Calculated properties

Within mBJ, Sn2OF5 [C2/m, monoclinic] is found to have a calculated minimum vertical band gap of 3.238 eV.
Within DFT-LDA, Sc2InAlO6 [R3] is found to have a calculated minimum vertical band gap of 3.345 eV.